PBEsol gives a neutral native Al interstitial in ordered Ga0.25Al0.75N in P3m1 (32 atoms per supercell, pure elements as reference) an E_form of 7.4 eV. r2SCAN predicts that a B-O5Ta2(0 0 1) slab in C2/c (13.4-Å-thick slab) has a valence band maximum below the vacuum level of 8.7 eV.